compound, space group, case, theory, remark, result
BeAg2SnS4, "I-4, No. 82", "vanadium substitutional on Sn, 1 of 4 replaced", PBEsol+U+SOC, doubtful, calculated largest energy gap near the Fermi level 0.491 eV
Sn3GeS4Se4, -, "Cl_S defect (site 3 of 4) in a sheet, 1 of 12 replaced", HSE06 hybrid DFT, -, calculated largest energy gap near the Fermi level 1.094 eV; calculated HOMO-LUMO energy gap ΔE_HL 0.000 eV
SiC2N4, "Pn-3m, No. 224", -, B1WC, -, calculated largest energy gap near the Fermi level 5.542 eV; calculated HOMO-LUMO energy gap ΔE_HL 5.542 eV
MgGaAlO4, "C2/m, No. 12", "Va_O^{0} defect (next to 3 Ga and 2 Mg), 42-atom host supercell", HISS, -, calculated largest energy gap near the Fermi level 4.848 eV; calculated HOMO-LUMO energy gap ΔE_HL 4.848 eV